Simulation summary

gas-phase silylation Ti(CH3)2Cp2 + SiH4 → Ti(SiH3)(CH3)2Cp + CpH / ωB97X-D3(BJ) / bond length r(Ti–C) (reactant 1, reacting bond) 2.36 angstrom / Mayer bond order (MBO) of the reactive Ti–C bond in the first reactant 1.91 / Hirshfeld atomic charge on titanium in reactant 1 0.34 e / length of the reacting H–Si bond in the second reactant 1.48 angstrom / MBO of the reacting H–Si bond in reactant 2 0.96
the product complex of the gas-phase protolysis Ti(N(CH3)2)3Cp + HI → Ti(N(CH3)2)3I + CpH, singlet / ωB97X-D3(BJ) / Ti-C bond length (bond that breaks during the reaction) 4.40 angstrom / Mayer bond order of the reaction's scissile Ti–C bond 0.00 / H-I bond length (bond that breaks during the reaction) 3.42 angstrom / Mayer bond order of the reaction's scissile H–I bond 0.00 / Ti-I internuclear distance for the bond formed in going from reactants to products 2.63 angstrom / Mayer bond index of the Ti-I bond that the reaction creates 0.96